Simulation summary

LaAgInGa [F-43m] was studied in LDA, where its calculated E_gap equals 0.00 eV.